Calculated properties

DFT-HSE06 run on Cl4CrIn (C2/c, #15) finished: calculated least direct gap = 2.28 eV